According to DFT-r2SCAN, w-AlN with 8.33% In on the cation sublattice, ordered as complete columns parallel to c (zero stress, Al44In4N48 supercell, homogeneous polarization switching via the layered hexagonal phase) (remark: not checked against measurements) has a switching barrier of 299.1 meV per formula unit, an energy of the reversed state relative to the start, with the dopants left in place of 0.0 meV per formula unit and a spontaneous polarization (half the charge switched along c) of 132.3 μC/cm².
At the ωB97M-V//PBE0-D3(BJ) level, gaseous W(CO)5(PMe3) shows a ground-state spin multiplicity of 1.
According to DFT-r2SCAN, Hf-site Si complexed with O-site C in monoclinic hafnium(IV) oxide (charge -2, on the O site with 4 Hf at 2.14 to 2.25 Å, atom: Si with 3 O at 1.67 to 1.80 Å and 1 C at 1.84 Å, part of the defect) has a Bader charge of Si (ground state) of 2.95 e.
At the r2SCAN with HSE06 band edges level, Sn on Zr's site in ZrO2 (P42/nmc) (remark: such peaks were too low in GaN) shows an emission peak if radiative (hole capture at charge -2) of 3.01 eV.
According to r2SCAN with a full core hole, an O atom (neighbours Ga at 1.89 Å (which has 4 O), In at 2.08 Å (4 O), In at 2.18 Å (5 O); 2.12 Å from the defect) at an O vacancy (charge +2; the missing O was bonded to 2 In and 1 Ga; nearest metals In at 2.2 Å, In at 2.4 Å, Ga at 2.8 Å, Ga at 3.1 Å and Ga at 3.4 Å) in amorphous In-Ga oxide (In:Ga = 1:1) (1 eV broadening, energy scale calibrated to ZnO's measured peak) (remark: not checked against measurements; a learned potential made the glass; includes a lasting rearrangement of the glass) has a peak cross-section of the O K-edge absorption (1st of 4 peaks) of 0.94 Mb, a peak cross-section of the O K-edge absorption (2nd of 4 peaks) of 0.70 Mb, a peak cross-section of the O K-edge absorption (3rd of 4 peaks) of 0.58 Mb and a peak cross-section of the O K-edge absorption (4th of 4 peaks) of 0.46 Mb.
According to DFT-r2SCAN, an O atom (bonded to 2 In and 1 Zn; to 3 In and 1 Zn without the defect; 3.87 Å from the defect) at interstitial H (charge -1; as a hydroxyl; nearest metals Ga at 2.5 Å, Ga at 2.6 Å, Zn at 2.6 Å, In at 2.7 Å and Ga at 2.8 Å) in amorphous InGaZnO4 (cooled at 270 K/ps) (remark: such values missed their lab check; a learned potential made the glass; it may ionize in a larger cell; metals trap two of the electrons, and in HSE06 such forms are almost never as stable as charge +1; includes a lasting rearrangement of the glass) has a quadrupole coupling C_Q of ¹⁷O of 4.33 MHz and a field-gradient asymmetry η of 0.65.
At the ωB97M-V//ωB97X-D3(BJ) level, the gas-phase dissociation HfCpH3⁻ → HfCpH2⁻ + H (remark: not checked against measurements; a ground state's spin is unsure) shows a dissociation energy at 0 K of 3.35 eV.
At the transition-state theory on optB88-vdW//r2SCAN+rVV10 (no better than guessing on published processes) level, the initial uptake of isopropoxodimethylaluminium after the inhibitor bis(dimethylamino)dimethylsilane (100 Pa; a full layer wherever it stays) on bare Cu(111) as against amorphous Al2O3 with 7.2 × 10¹⁴ OH/cm² (under 10 Pa of precursor) (remark: r2SCAN+rVV10 missed its lab check on sticking probabilities; first steps on ideal surfaces, not a film's selectivity; one patch of a glass that a learned potential made; the slab has a lower form; this approach missed its lab check on selectivity) shows a log10 of the uptake rate on Cu(111) over that on Al2O3 (150 °C) of -0.1.
According to r2SCAN+rVV10, tetrakis(dimethylamido)hafnium adsorbed on a full inhibitor layer of trimethoxy(propyl)silane (bound by Si(nPr)(OMe)3 → SiC6H15O3* + ½ H2; 1.8 per nm²) on bare Pt(111) (1.67 nm² cell) has a shortest distance from the molecule's Hf to an inhibitor's O of 2.37 Å, a shortest distance from the molecule's H to the surface's Pt of 1.71 Å, a height of the precursor's Hf above the undisturbed layer's top heavy atom of 0.1 Å and a net Bader charge of the adsorbed molecule of 0.50 e.
According to r2SCAN with HSE06 band edges, C on Sn's site in rutile SnO2 (P42/mnm) has a zero phonon line (electron capture at charge +1) of 1.55 eV, a relaxation energy (electron capture at charge +1) of 0.69 eV, a mean phonon energy (electron capture at charge +1) of 63 meV, a lower bound on the Huang Rhys factor (electron capture at charge +1) of 11.1, a classical barrier to nonradiative capture (electron capture at charge +1) of 0.26 eV and an emission width at 300 K (electron capture at charge +1) of 0.54 eV.
According to r2SCAN+rVV10, the reaction Si-H + HBr → Si-Br + H2 of one molecule with one Si-H bond in a-SiN:H with 20 at.% H (Si44N62H26 model) (attack at Si bearing 1 H and 3 N, leaving H attached to 1 Si, one 1.48 Å bond chosen as representative) (remark: barely checked against measurements; the glass is a bond-switching model; probably about 0.2 eV too low, to judge by coupled cluster on molecules) has a transition-state energy (relative to the free gas and the empty glass) of 1.73 eV and an activation barrier (from the molecule's lowest state beside the bond) of 1.36 eV.
At the ωB97M-V/C-PCM//B3LYP-D4 level, the aqueous oxidation of the Si-H bond of Si(OH)-H on an edge of a ten-atom cage cut from silicon and capped with H, as on a (100) face (a cluster model of silicon) by HO2⁻ (3 extra explicit H2O, [etchant] = 1 M, multistep oxidation pathway) (remark: this method missed its lab check; the change with temperature is unreliable; probably too high, as this functional overestimates saddles with a long O-O bond) shows a log10 of the Eyring rate per bond in s⁻¹ (80 °C, 1 mol/L of etchant) of 3.7.
According to DD-PBE0 on HSE06 geometries, Al-site C in sapphire (aluminum(III) oxide) (charge state +3, total spin 1, approximate point group C1) has a net spin on all the Al atoms of -0.04 electrons, a net spin on all the C atoms of 0.00 electrons and a net spin on all the O atoms of 2.04 electrons.
According to r2SCAN+rVV10//rev-vdW-DF2, Mo(NH3)(CO)4 adsorbed on Mo/N-terminated β-Mo2N(001) (remark: the same calculation in rev-vdW-DF2 missed its lab check) has a formation energy (against Mo(s), CH4(g), H2O(g), NH3(g) and H2(g)) of 4.04 eV.
According to r2SCAN-D4//ωB97X-D3(BJ) (ωB97X-V for some structures), the gas-phase oxidative addition Ru(cymene) + H2O → RuH(cymene)(OH) (cymene: p-cymene) (remark: the same calculation in ωB97M-V missed its lab check on activation energies) has an activation enthalpy at 298 K (from separated reactants, triplet path) of -9.3 kJ/mol.
At the optB88-vdW//rev-vdW-DF2 level, F-covered Cu(111) surface (atomic F adlayer) (slab area 0.9 × 10⁻¹⁴ cm² per cell) shows a mean formation energy per adsorbate (1.1 per nm², against F2(g)) of -2.93 eV, a mean formation energy per adsorbate (4.4 per nm², against F2(g)) of -2.92 eV, a mean formation energy per adsorbate (6.7 per nm², against F2(g)) of -2.88 eV, a mean formation energy per adsorbate (8.9 per nm², against F2(g)) of -2.83 eV, a mean formation energy per adsorbate (11.1 per nm², against F2(g)) of -2.72 eV and a mean formation energy per adsorbate (13.3 per nm², against F2(g)) of -2.55 eV.